Simulation summary

## PtSeTe (space group C2/m, No. 12), neutral v_Pt center (next to 3 Se and 3 Te), 36-atom cell, μi = μi(pure element)
rVV10 results
ΔEf: 1.74 eV

## ZnN6 (space group C2, No. 5), neutral v_N center (site 6 of 8), Zn-rich environment, 42 atoms per supercell
DFT-PBEsol results
ΔEf: 0.76 eV

## MnNaK2Cl6 (space group I4/m, No. 87), neutral Cl_i center, 30-atom cell, μi = μi(pure element)
hybrid DFT (HSE06) results
remark: doubtful: it includes the strain energy of another functional's geometry
ΔEf: 1.64 eV

## Al2Ga2N3P (space group R3m, No. 160), neutral P_Ga center (next to 1 N), 32-atom cell, μi = μi(pure element)
DFT (LDA) results
remark: doubtful: it includes the strain energy of another functional's geometry
ΔEf: 0.54 eV

## ordered Sn0.2Ge0.8S0.2Se0.8 (space group Cm, No. 8), neutral v_Se center (site 4 of 4), 30-atom cell, μi = μi(pure element)
SOGGA results
remark: doubtful: it includes the strain energy of another functional's geometry
ΔEf: 2.11 eV

## NbZrGe2Sb2 (space group P4mm, No. 99), neutral Zr_Ge center, 24-atom cell, μi = μi(pure element)
rev-vdW-DF2 results
ΔEf: 1.51 eV

## Y2CSe (space group P63/mmc, No. 194), neutral v_C center, 32-atom cell, μi = μi(pure element)
DFT (LDA) results
remark: doubtful: it includes the strain energy of another functional's geometry
ΔEf: 0.84 eV

## La3AuAl3Si2 (space group P31m), neutral La-on-Al antisite, 27-atom cell, from the pure elements
hybrid DFT (HSE06) results
remark: doubtful: it includes the strain energy of another functional's geometry
ΔEf: 1.16 eV

## ordered Sn0.5Ge2Si0.5N4 (space group I-4, No. 82), neutral Si_Ge center, 28-atom cell, μi = μi(pure element)
MACE-MPA-0 (machine-learned potential) results
ΔEf: -2.21 eV

## K2Sb2SeTe3 (space group P1), neutral Se-on-Te antisite (site 2 of 3), 32-atom cell, from the pure elements
hybrid DFT (HSE06) results
remark: doubtful: it includes the strain energy of another functional's geometry
ΔEf: -0.39 eV

## Sn2Pd6Sc (space group P-62m, No. 189), neutral Sc_Pd center (13-fold site), 27-atom cell, μi = μi(pure element)
DFT (LDA) results
remark: doubtful: it includes the strain energy of another functional's geometry
ΔEf: -0.75 eV

## HfAg2Cs2Se4 (space group C222, No. 21), neutral v_Cs center, 36-atom cell, μi = μi(pure element)
r2SCAN+D3(BJ)-ATM results
remark: doubtful: it includes the strain energy of another functional's geometry
ΔEf: 3.65 eV

## Pd3HfSc2Ge3 (space group Amm2, No. 38), neutral Sc_Pd center (4-fold site), 36-atom cell, μi = μi(pure element)
DFT (r2SCAN) results
ΔEf: 0.69 eV

## ZnCd5MgTe7 (space group R3m, No. 160), neutral v_Te center (site 7 of 7), 42-atom cell, μi = μi(pure element)
hybrid DFT (HSE06) results
ΔEf: 2.98 eV

## MoNb2TaS8 (space group Pmm2, No. 25), neutral v_Nb center (site 1 of 2), 24-atom cell, μi = μi(pure element)
WC results
remark: doubtful: it includes the strain energy of another functional's geometry
ΔEf: 5.91 eV

## Ni2FeS4 (space group I41/amd, No. 141), neutral v_S center, 28-atom cell, μi = μi(pure element)
PET-OMat-S (machine-learned potential) results
ΔEf: 1.97 eV

## Zr3Hf2YN6 (space group P-1, No. 2), neutral Zr_Hf center, 36-atom cell, μi = μi(pure element)
MACE-MPA-0 (machine-learned potential) results
ΔEf: 0.16 eV

## Ga2Sc2La (space group I4/mmm, No. 139), neutral v_La center, 25-atom cell, μi = μi(pure element)
r2SCAN+rVV10+SOC results
remark: doubtful: it includes the strain energy of another functional's geometry
ΔEf: 4.78 eV

## HfTa4VC4 (space group R-3m), neutral V-on-Hf antisite, 40-atom cell, from the pure elements
DFT (r2SCAN) results
ΔEf: 1.50 eV

## GaCuZrS3 (space group Cmcm, No. 63), neutral S_Cu center, 36-atom cell, μi = μi(pure element)
DFT (r2SCAN) results
ΔEf: 1.69 eV

## V2S (space group P4/nmm, No. 129), neutral S_V center (14-fold site), V-rich environment, 24 atoms per supercell
r2SCAN+D3(BJ) results
ΔEf: 2.90 eV

## Ga3BAs4 (space group P1, No. 1), neutral As_Ga center (site 2 of 3), 32-atom cell, μi = μi(pure element)
DFT (r2SCAN) results
ΔEf: 2.60 eV

## ordered Zr0.5Ti1.5N (space group Amm2, No. 38), neutral Ti_Zr center, 24-atom cell, μi = μi(pure element)
AM05 results
remark: doubtful: it includes the strain energy of another functional's geometry
ΔEf: 0.01 eV

## Al6PdGe2 (space group P31m, No. 157), neutral H_i center, 27-atom cell, μi = μi(pure element)
DFT-PBEsol results
ΔEf: 0.40 eV

## Ag5Pb2O6 (space group P-31m), neutral O interstitial, 39-atom cell, from the pure elements
MACE-MPA-0 (machine-learned potential) results
ΔEf: 0.65 eV

## SnGa7Ba2 (space group P-4m2, No. 115), neutral Ga_i center, 30-atom cell, μi = μi(pure element)
hybrid DFT (HSE06) results
remark: doubtful: it includes the strain energy of another functional's geometry
ΔEf: 2.22 eV

## MgCd2Se2Te (space group P3m1), neutral Te interstitial, 24-atom cell, from the pure elements
DFT (r2SCAN) results
ΔEf: 2.16 eV

## RbCrSe2 (space group R3m), neutral Cu interstitial, 28-atom cell, from the pure elements
DFT (LDA) results
remark: doubtful: it includes the strain energy of another functional's geometry
ΔEf: 1.45 eV

## MgCd2SnO4 (space group Amm2), neutral Mg-on-Cd antisite, 32-atom cell, from the pure elements
DFT (LDA) results
remark: doubtful: it includes the strain energy of another functional's geometry
ΔEf: -2.84 eV

## Pt5Mg2Sb (space group Pbam, No. 55), neutral v_Sb center, 32-atom cell, μi = μi(pure element)
DFT (r2SCAN) results
ΔEf: 1.62 eV

## Y8Si3PTe4 (space group R-3m, No. 166), neutral Si_i center, 32-atom cell, μi = μi(pure element)
PET-OMat-S (machine-learned potential) results
ΔEf: 2.04 eV

## NiPt2Co (space group Pmm2, No. 25), neutral v_Co center, 32-atom cell, μi = μi(pure element)
DFT-PBEsol results
ΔEf: 1.57 eV